Q: What does DD-r²SCANH with spin-orbit coupling give for chalcopyrite BeGeP₂?
A: The calculated bandgap energy is 1.6 eV.

Q: What does r2SCAN give for hexagonal CRhV₂ (space group No. 194)?
A: The calculated bandgap energy is 0.0 eV.

Q: What does HSE06 give for NaMgBO3 (space group C2/c)?
A: The calculated bandgap energy is 5.7 eV.

Task: estimate the HSE06 result for tetragonal calcium titanium trioxide.
Answer: calculated bandgap energy 3.8 eV
In the lab, CaTiO3 (perovskite, Pnma) shows a band gap of 3.56 eV.